Simulation summary

the surface reaction CH3CH2CH2_ads → CH3CHCH2_ads + H_ads on NiSi(010) terminated by both Ni and Si atoms (axis convention b < a < c) was studied in optB88-vdW//rev-vdW-DF2 (remark: not checked against measurements), where its reaction energy at infinite separation of the adsorbed species equals -0.41 eV.

Within r²SCAN, interstitial hydrogen in amorphous indium gallium zinc oxide (In:Ga:Zn = 1:1:2) (q = +1, O–H group with O–Zn = 1.99 Å, O–In = 2.27, 2.36 Å, H···O = 2.5 Å to the next O) (remark: a learned potential made the glass; this method's wavenumbers just missed their lab check) is found to have a harmonic ν(O-H) of 3722 cm⁻¹, an interatomic distance of the O–H bond of 0.967 Å and a net charge on H by Bader partitioning of 0.56 e.

Within HSE06, substitutional Si on the Al site paired with an Al vacancy in corundum (Al2O3) (most stable geometry for each charge state) (remark: not checked against measurements) is found to have a minimum principal component of the elastic dipole tensor, charge state -2, Fermi level at the valence band maximum (positive for expansion) of -2.9 eV, a P2 (principal elastic dipole components ordered P1 ≤ P2 ≤ P3, positive = expansive), q = -2, EF = E_VBM of 3.4 eV and a maximum principal elastic dipole, charge -2, EF − E_VBM = 0 (positive for expansion) of 3.4 eV.

An O atom (bonded to 2 In and 1 Ga; 3.03 Å from the defect) at an O vacancy holding one H (charge -1; as H on metal; the missing O was bonded to 3 In and 1 Zn; nearest metals Zn at 1.6 Å, In at 1.9 Å, In at 2.4 Å, In at 2.4 Å and Ga at 3.5 Å) in amorphous form of InGaZnO4 was studied in r²SCAN (remark: not checked against measurements; a learned potential made the glass; metals trap two of the electrons, and in HSE06 such forms are almost never as stable as charge +1; without the cell's charged background, about 0.2 eV higher per unit of positive charge; with the core hole its sign may differ), where its initial-state O 1s core-level binding energy shift relative to the O average in the defect-free film equals -0.51 eV and its O 1s binding energy shift in the initial-state approximation, relative to the same atom without the defect equals -0.12 eV.

RuF on Ru(0001) with 9.8 preadsorbed NH per nm² (surface cell area 1.02 nm²) was studied in rev-vdW-DF2 (remark: this method missed its lab check on clean surfaces), where its energy of formation from Ru(s), HF(g) and H2(g) equals 1.19 eV and its adsorption energy relative to that on the clean surface (positive = destabilized) equals 0.94 eV.

Within HSE06, Ni on Mo's site in free-standing monolayer 2H-MoS2 (remark: a hybrid suits the metal reservoir poorly; not checked against measurements) is found to have an E_f (q = 0, fcc Ni and bcc Mo references) of 5.03 eV.

the conversion of the SiH3OC(CH3)(CHC(CH3)(O)) adsorbate to acetylacetonate and SiH3 adspecies at the Si-terminated (011) surface of the MnP-type phase of RhSi (unit cell with b < a < c) (acac: acetylacetonate) was studied in harmonic transition-state theory on optB88-vdW//rev-vdW-DF2 (remark: the same calculation in rev-vdW-DF2 missed its lab check on barriers; a lower, chelated state may have been missed; DFT didn't follow the whole path), where its decadic logarithm of the forward rate coefficient in s⁻¹ at 200 °C equals 4.1, its decadic logarithm of the forward rate coefficient in s⁻¹ at 300 °C equals 5.8 and its decadic logarithm of the forward rate coefficient in s⁻¹ at 400 °C equals 6.9.

Within ωB97M-V//ωB97X-D3(BJ), the gas-phase reaction Zr(N(CH3)2)4 + SiH(NH2)3 → ZrH(N(CH3)2)3 + Si(NH2)3(N(CH3)2) (second reactant: a molecular model of a hydride on nitride; surface modeled: silicon nitride) (remark: not checked against measurements) is found to have a molar reaction enthalpy ΔrH at T = 298 K of 18.6 kJ/mol, a ΔrG(100 °C, 1 bar) of 24.4 kJ/mol, a ΔrG(200 °C, 1 bar) of 24.8 kJ/mol, a ΔrG(300 °C, 1 bar) of 25.0 kJ/mol and a ΔrG(400 °C, 1 bar) of 25.1 kJ/mol.

Within r2SCAN + SOC, AlY2 (Pnma, orthorhombic) (relaxed using the r2SCAN functional, b the shortest axis and c the longest) is found to have a ballistic conductance per unit area across the (111) plane of 0.288 ×10¹⁵ S/m².

dicobalt hexacarbonyl tert-butylacetylene adsorbed on bare Si(100), with buckled dimers (p(2×2)) (non-dissociative adsorption, θ = 0.42 nm⁻²) was studied in r2SCAN+rVV10 (remark: partly dissociated, with a bond stretched by over 18%), where its sum of the net atomic Bader charges over the adsorbate equals -2.28 e and its vacuum energy level shift on adsorption equals -0.09 eV.

An ordered monolayer of the sulfonic acid C6H6O3S (R-SO3H → RSO3* + ½ H2, R = phenyl) on bare Cu(111) surface (coverage 4.55 molecules nm⁻², 2 per surface cell) was studied in rev-vdW-DF2 (remark: this kind of calculation missed its lab check; such tilts were far too large), where its average chain tilt angle with respect to the surface normal equals 2.5 deg.

Within r2SCAN+rVV10, an adsorbed copper cluster of 3 atoms on graphene (lowest-energy structure found, unreacted with the surface) (remark: this method missed its lab check) is found to have an energy per atom to break the cluster up completely into isolated adatoms on the surface of 1.24 eV, a single-atom removal energy, referenced to an isolated adatom on the surface of 1.64 eV, an E_f/atom, referenced to the bulk metal of 2.28 eV and an Eb/n relative to isolated gas-phase atoms (positive = bound) of 1.86 eV.

One CH4 molecule in amorphous Si:H at 10 at.% H concentration (cell composition H12Si108) (most stable location in one simulation box, center-to-nearest-atom distance in undisturbed glass: 2.09 Å, shortest H···H contact: 2.06 Å) was studied in r2SCAN+rVV10 (remark: not checked against measurements; a learned potential made the glass), where its ΔE_sol (free gas → dissolved state, negative if exothermic) equals 0.23 eV and its zero-point correction to the dissolution energy equals 0.07 eV.

Within transition-state theory on r2SCAN+rVV10, tricarbonyl(trimethylenemethane)ruthenium adsorbed on a full inhibitor layer of (dimethylamino)trimethylsilane (bound by SiMe3(NMe2) → SiC5H14N* + ½ H2; 2.0 per nm²), less one molecule per cell, on bare W(110) (1.48 nm² cell) (remark: not checked against measurements; with estimated vibrations) is found to have an Arrhenius parameter Ea of molecular desorption at 250 °C of 5.41 eV, a log10 of the prefactor of molecular desorption in s⁻¹ at 250 °C of 20.3, a log10 k_des (k_des in s⁻¹) for desorption of the intact molecule at 150 °C of -44.2, a log10 k_des (k_des in s⁻¹) for desorption of the intact molecule at 250 °C of -31.8 and a log10 k_des (k_des in s⁻¹) for desorption of the intact molecule at 350 °C of -23.5.

A free-standing 0.66 nm diameter [110] nanowire of NbP (I41md, tetragonal) (Nb5P5 per period, 10 atoms in total) was studied in RPBE on rescaled r2SCAN geometries (remark: partly reconstructed from the ideal cut), where its density of states at the Fermi level equals 0.482 states/(eV atom).

A surface Mo atom (bonded to O and 10 Mo, and to C of the adsorbate; 0.9 Å below the adsorbate-free surface's top heavy atom) beside intact adsorbed AlMe3 on p(2×1)-O/Mo(110) (0.5 ML, threefold hollow) (areal coverage of 0.89 per square nanometer) was studied in r2SCAN on r2SCAN+rVV10 geometries (remark: at best metastable, as a reacted form is lower), where its Mo Bader charge (ground state) equals 0.54 e and its net Bader charge of the core-ionized molybdenum atom, core-hole charge included equals 0.10 e.

Within HSE06, B on O's site in β-Ga2O3 (C2/m) (on the 4i site with 3 Ga neighbours at a mean 1.91 Å) (remark: this charge state isn't settled) is found to have a r_min(B–O), charge state q = 0 of 1.48 Å, a distance of the B atom from the lattice site, charge 0 of 0.73 Å, a r_min(B–O), charge state q = -1 of 1.59 Å and a distance of the B atom from the lattice site, charge -1 of 0.71 Å.

the elementary step CNH2* + * → CNH* + H* on Ir(111) was studied in harmonic transition-state theory on RPBE//rev-vdW-DF2, where its decadic logarithm of the forward rate coefficient in s⁻¹ at 200 °C equals -2.4, its decadic logarithm of the forward rate coefficient in s⁻¹ at 300 °C equals 0.1, its decadic logarithm of the forward rate coefficient in s⁻¹ at 400 °C equals 1.9 and its log10 of the backward rate constant in site⁻¹ s⁻¹ at 300 °C and unit coverages equals 0.8.

Within harmonic transition-state theory on rev-vdW-DF2, the reaction SiH3Cl* → SiH2Cl* + H* on Si-terminated ZrSi2(021) (axes c < a < b) (remark: this method missed its lab check on barriers; DFT didn't follow the whole path) is found to have a decadic logarithm of the forward rate coefficient in s⁻¹ at 200 °C of 9.9, a decadic logarithm of the forward rate coefficient in s⁻¹ at 300 °C of 10.3, a decadic logarithm of the forward rate coefficient in s⁻¹ at 400 °C of 10.6, a log10 of the backward rate constant in site⁻¹ s⁻¹ at 300 °C and unit coverages of 0.0 and a log10 γ at 300 °C, γ = reaction probability per gas-surface collision of -1.5.

One NH3 molecule in porous low-k organosilicate glass (SiCOH) with two methyl groups per three Si atoms (simulated as Si27C18O45H54) (closest guest–host pair H···H at 2.35 Å, in one cell's bottleneck centred 1.95 Å from the nearest atom of the glass without the guest) was studied in PBE0-D3(BJ) on r2SCAN+rVV10 geometries (remark: not checked against measurements; the glass is a bond-switching model; what the saddle joins is unconfirmed; one of the path's saddles is unconfirmed, so the barrier may be too low; a lower path may be missing), where its overall permeation barrier along the optimal minimum-energy path (MEP) through the glass, referenced to the isolated gas species equals -0.17 eV and its overall diffusion barrier along the optimal minimum-energy path (MEP) through the glass, referenced to the lowest-energy site equals 0.21 eV.

the gas-phase dissociative electron attachment e⁻ + Hdmamp → (CH3)2NCHC(CH3)2OH⁻ + H (parent molecule: 1-dimethylamino-2-methyl-2-propanol) was studied in PBE0-D3(BJ)//ωB97X-D3(BJ) (remark: not checked against measurements), where its reaction threshold energy from thermochemistry at 0 K equals 3.70 eV.

a free-standing (001) slab of tetragonal (P42/nmc) ZrO2 with 6 cation layers (indices referred to a 3.6 × 3.6 × 5.2 Å cell, 1 × (2 N substituting for 3 O) per 26 Å² surface cell on each side) was studied in r2SCAN+rVV10 (remark: not checked against measurements; it may have no barrier to the lower form; only metastable), where its cation Bader charge averaged over cation layer 1 on both sides (layer 1 = outermost) equals 2.36 e, its cation Bader charge averaged over cation layer 2 on both sides (layer 1 = outermost) equals 2.62 e and its cation Bader charge averaged over cation layer 3 on both sides (layer 1 = outermost) equals 2.68 e.

the aqueous cleavage of the Si-F bond of Si(OSiH3)(OH)2-F (a cluster model of fluorinated SiO2) by OH⁻ (microsolvated by 3 extra waters, 1 mol/L etchant, associative route) was studied in DLPNO-CCSD(T)/CBS//B3LYP-D4 plus ωB97M-V/SMD solvation (remark: this method missed its lab check), where its Gibbs free energy of the reactant complex relative to the separated reactants at 25 °C equals -22.6 kJ/mol, its ΔG_TS1 vs. isolated reactants (Si–O bond making plus 2 H transfers, T = 25 °C) equals 33.0 kJ/mol, its G(adduct intermediate) − G(separated reactants) at 25 °C equals -25.0 kJ/mol, its relative free energy of TS2 at 25 °C (Si-F cleavage, separated reactants taken as zero) equals -12.7 kJ/mol and its Gibbs free energy change from the separated reactants to the product complex at 25 °C equals -34.9 kJ/mol.

InGaZnO4 (R3m) containing 1.4×10²¹ cm⁻³ of Zr_In defects (11.1% of In sites) (ordered uncharged dopants in a crystal with separate gallium and zinc layers, r2SCAN-optimized lattice of the undoped material, spin-orbit effects ignored) was studied in TASK on r2SCAN geometries (remark: not checked against measurements), where its center of the conduction-band Zr d level relative to the valence band edge equals 5.15 eV, its bottom of the Zr d level in the conduction band, measured from the valence band maximum equals 4.67 eV, its maximum energy of the Zr d band within the conduction band (VBM = 0) equals 6.01 eV, its electron occupancy of the resonant Zr d level in the CB equals 0.0 % and its weight on the Zr site of the Zr d level in the CB equals 63 %.

Within B2GP-PLYP-D3(BJ)//ωB97X-D3(BJ), gaseous Ga(OMe) (name: methoxogallium) (remark: not checked against measurements) is found to have a first vertical ionization energy of 9.44 eV and an IE_ad of 9.07 eV.

A surface O atom (bonded to 2 Si, and to Ta of the adsorbate; 0.9 Å below the adsorbate-free surface's top heavy atom) beside intact adsorbed TaCl5 on CH3-terminated amorphous SiO2 (4.1 Si-CH3 nm⁻²) (areal coverage of 0.69 per square nanometer) was studied in r2SCAN on r2SCAN+rVV10 geometries (remark: one small patch, and a learned potential made the glass), where its O Bader charge (ground state) equals -1.61 e and its net Bader charge of the core-ionized oxygen atom, core-hole charge included equals -0.94 e.

Ti(NMe2)4 adsorbed on a free monolayer of WSe2 (non-dissociative adsorption, θ = 0.66 nm⁻²) was studied in r2SCAN+rVV10, where its sum of the net atomic Bader charges over the adsorbate equals 0.00 e and its vacuum energy level shift on adsorption equals -0.16 eV.

The reaction GeH2(g) → GeH2* (addition to dangling bonds; the Ge atom bridges the two sites) at neighbouring atoms of two dimers in one row (bare Ge and bare Ge) on unpassivated, adsorbate-free Si(001) surface, 2×1 (2.36 nm² surface cell) was studied in r2SCAN+rVV10 (remark: a state with two lone dangling bonds may have a lower, spin-polarized form), where its ZPE contribution to the overall reaction energy, from the separated reactants to the product equals 0.14 eV.

the gas-phase EI fragmentation pathway SiF2(NCO) + e⁻ → [SiF2]⁺ + NCO + 2e⁻ was studied in CCSD(T)//ωB97X-D3(BJ) (remark: not checked against measurements), where its reaction threshold energy from thermochemistry at 0 K equals 13.73 eV.

Within ωB97M-V//ωB97X-D3(BJ), the gas-phase dissociative ionization e⁻ + Rh(hfac)(C2H4) → Rh(C2H4) + hfac⁺ (rearranged) + 2 e⁻ (hfac: hexafluoroacetylacetonato) (remark: not checked against measurements) is found to have a reaction threshold energy from thermochemistry at 0 K of 13.68 eV.

Within r2SCAN-D4/SMD//B3LYP-D4 with no outer waters, the aqueous conversion of [Fe(C3H4N2)(OH)(H2O)4]⁺ (octahedral, quintet, ligand bound by 1 ring N, protonated at ring N) to [Fe(C3H4N2)(OH)(H2O)2]⁺ (tetrahedral, quintet, ligand bound by 1 ring N, protonated at ring N) (balanced by liquid water; ligand, in any protonation state: imidazole) (remark: not checked against measurements) is found to have a ΔG°(25 °C) of 3.3 kJ/mol.

D023 Pd3Tl (cell and coordinates from the r²SCAN meta-GGA) was studied in r2SCAN + Boltzmann transport with a constant mean free path (remark: not checked against measurements), where its relative resistivity change in a transverse magnetic field (orbital effect, averaged over three axes, B times mean free path of 100 T nm) equals 3.4 %, its relative resistivity change in a transverse magnetic field (orbital effect, averaged over three axes, B times mean free path of 1000 T nm) equals 100 %, its orbital Δρ/ρ (B ∥ I, three-axis average, Bℓ = 100 T nm) equals 2.2 % and its orbital Δρ/ρ (B ∥ I, three-axis average, Bℓ = 1000 T nm) equals 61 %.